[LAK] Mg3SeTe2 in I-4m2, Mn dopant on a Mg site (next to 2 Se and 2 Te), 16.7% Mn doping: total spin magnetic moment of the cell = 5 μ_B, highest spin moment of any atom = 4.417 μ_B
[DFT (PBE)] CrF3 in R-3c, neutral native Cr interstitial, 32-atom simulation cell: total spin magnetic moment of the cell = 30 μ_B
[rVV10] r-BN in R3m, neutral B vacancy, 50-atom simulation cell: total spin magnetic moment of the cell = 3 μ_B, highest spin moment of any atom = 0.394 μ_B
[DFT (PBEsol)] Ge3Si3N8 in Pm, neutral Si vacancy (site 3 of 3), 28-atom cell: total spin magnetic moment of the cell = 3.998 μ_B
[DFT-LDA] AlIn3P4 in P-43m, neutral P interstitial, 32-atom cell: total spin magnetic moment of the cell = 0.926 μ_B, highest spin moment of any atom = 0.191 μ_B
[DFT (PBE)] tetragonal perovskite SrHfO3, vanadium dopant on a Hf site, sublattice concentration 1/8: total spin magnetic moment of the cell = 1 μ_B, highest spin moment of any atom = 0.790 μ_B
[DFT-LDA] In8O11N in P1, short dopant–dopant distance: total spin magnetic moment of the cell = 2 μ_B, highest spin moment of any atom = 0.637 μ_B
[DFT (PBEsol)] GaAlN2 in P3m1, neutral Al vacancy (site 1 of 3), 48-atom simulation cell (remark: doubtful: the moment doesn't fit the electron count, so bands are partly filled on this k-mesh): total spin magnetic moment of the cell = 2.679 μ_B, highest spin moment of any atom = 0.442 μ_B